[DFT-PBEsol] TaVP2 [P4/mmm, no. 123] (remark: not the ground state): calculated bandgap energy = 0.00 eV
[DFT (LDA)] hexagonal Ag2O [P-3m1], +1.5% biaxial strain in the (0001) plane: calculated bandgap energy = 0.00 eV; vs experiment: unstrained Ag2O (Pn-3m): band gap 1.4 eV
[DFT-PBE] scandium(III) oxide (Sc2O3) [R-3c, no. 167]: calculated bandgap energy = 4.14 eV; vs experiment: Sc2O3 (Ia-3): band gap 6.0 eV (approximate)
[PBE0@PBE] germanium(IV) nitride (Ge3N4) [I-43d, no. 220]: calculated bandgap energy = 3.70 eV